First-principles data

TiY–a-HfO2 interface; DFT-r2SCAN (remark: a learned potential made the glass); work function of the parted electrode: 3.01 eV; unrelaxed work of separation: 3.87 J/m²
BaZnF4(010)/SiO2(100) [I-42d] heterojunction; r²SCAN+rVV10 with HSE06 band edges; valence offset (film less substrate): 0.743 eV; conduction offset (film less substrate): 0.0823 eV
P6/mmm NbB2(10-11) on Fm-3m SnF3(110); r²SCAN+rVV10; shortest distance across: 2.02 Å; interface dipole: -2.07 eV
Ca2Si(001)/RbNdO2(10-14) interface; r²SCAN+rVV10; work of separation: 0.739 J/m²; shortest distance across: 2.24 Å; interface dipole: 1.34 eV
ScAl3(110)/ZrS3(001) interface; r²SCAN+rVV10 (remark: this method failed a lab check: work of separation); work of separation: 1.67 J/m²
CaHfO3/KTaO3 interface, coherently strained to (001)-oriented KTaO3; a dielectric-dependent hybrid with spin–orbit coupling (remark: this method failed a lab check: barrier for electrons); electron barrier from the first layer into the second: -2.66 eV
Ag(111)/Ag3PS4(010) interface; r²SCAN+rVV10 with HSE06 band edges (remark: this method failed a lab check: a barrier's change between two metals on one substrate); electron barrier: 1.11 eV; hole barrier: 1.18 eV
NaTaO3/KTaO3 interface, coherently strained to (001)-oriented NaTaO3; a dielectric-dependent hybrid with spin–orbit coupling; hole barrier from the first layer into the second: -0.109 eV; calculated first layer's gap: 4.48 eV; calculated second layer's gap: 3.87 eV
P63/mmc Ti3SiC2(10-12) on F-43m ErNiSb(110); r²SCAN+rVV10 (remark: this method failed a lab check: work of separation); work of separation: 2.22 J/m²
cubic CuI(110)/rhombohedral LaAlO3(11-20) interface; r²SCAN+rVV10; work of separation: 0.593 J/m²; shortest distance across: 1.85 Å; interface dipole: 0.592 eV
Ba2In2O5(100)/monoclinic Ga2O3(100) heterojunction, lattice match 2; r²SCAN+rVV10 with HSE06 band edges; valence offset (film less substrate): 3.35 eV; conduction offset (film less substrate): 1.36 eV
P21/c MoO2(10-1) on Fdd2 Sr3P4(010); r²SCAN+rVV10 (remark: this method failed a lab check: work of separation); work of separation: 1.30 J/m²
monoclinic MoTe2(001)/NiSi(011) interface; r²SCAN+rVV10; work of separation: 0.774 J/m²; shortest distance across: 2.54 Å; contact potential: -0.102 eV
Cu deposited on InP(110); DFT-r2SCAN; interface energy: 1.02 J/m²
P42/nmc HfO2(100) on P-6m2 InSe(0001), fit 2; r²SCAN+rVV10; work of separation: 0.504 J/m²; shortest distance across: 3.00 Å; interface dipole: 0.323 eV
Co2MnGe(111)/Sb2TeSe2(0001) interface; r²SCAN+rVV10; shortest distance across: 2.56 Å
Zr2Si (No. 140); DFT-r2SCAN; work of adhesion to sapphire(0001) by r2SCAN: 1.83 J/m²
CeO2(111)/CaMoO4(112) interface; r²SCAN+rVV10; work of separation: 1.28 J/m²; shortest distance across: 1.90 Å; interface dipole: -0.840 eV
monolayer MoSeS stacked on monolayer ZrS2; r²SCAN+rVV10; binding energy: 15.5 meV/Å²; spacing: 3.35 Å; interface dipole: -0.0250 eV
Ta5Si3(110)/CrB(021) interface; r²SCAN+rVV10; work of separation: 5.77 J/m²; shortest distance across: 2.32 Å; contact potential: -0.642 eV
rock-salt BaO; DFT-r2SCAN; density: 5.98 g/cm³; cohesive energy: 5.20 eV/atom [measured: density 5.992 g/cm³ (cubic, single crystal, 298 K), cohesive energy 241 kcal/mol, or 5.23 eV per atom (298 K)]
P63/mmc Ti3SiC2(0001) on Fm-3m MgO(100), fit 2; r²SCAN+rVV10 with HSE06 band edges (remark: this method failed a lab check: a barrier's change between two metals on one substrate); electron barrier: 2.20 eV; hole barrier: 4.50 eV
AlN(10-10)/Xe(100) interface; r²SCAN+rVV10; work of separation: 0.202 J/m²; shortest distance across: 3.59 Å; interface dipole: 0.437 eV
ScPdSb(110)/Xe(110) heterojunction; r²SCAN+rVV10 with HSE06 band edges; valence offset (film less substrate): 5.08 eV; conduction offset (film less substrate): -1.49 eV
cubic CdSe(100)/SrTiO3(100) heterojunction; r²SCAN+rVV10 with HSE06 band edges; valence offset (film less substrate): 0.756 eV; conduction offset (film less substrate): -1.19 eV
TiSi2(001) [Cmcm]/Zr2Si(101) interface; r²SCAN+rVV10; work of separation: 2.99 J/m²; shortest distance across: 2.41 Å; contact potential: 1.20 eV
BN on BiI3; r²SCAN+rVV10 with HSE06 band edges; electron barrier from the lower sheet into the upper: 3.59 eV
PbI2 on MoSi2N4; r²SCAN+rVV10; binding energy: 13.1 meV/Å²; spacing: 3.52 Å; interface dipole: 0.0489 eV
monolayer WSe2 stacked on monolayer PtTe2; HSE06 with r²SCAN's spin-orbit shift; calculated lower sheet's gap: 0.646 eV; calculated upper sheet's gap: 1.72 eV
NiS(10-11)/Zr3AlN(001) interface; r²SCAN+rVV10; work of separation: 3.06 J/m²; shortest distance across: 2.26 Å; contact potential: 1.58 eV
VN(100)/Cs2PbCl6(100) interface; r²SCAN+rVV10 (remark: this method failed a lab check: work of separation); work of separation: 0.379 J/m²
SiTe2(10-10)/monoclinic MoTe2(001) interface; r²SCAN+rVV10; work of separation: 0.172 J/m²; shortest distance across: 3.69 Å; contact potential: 0.00277 eV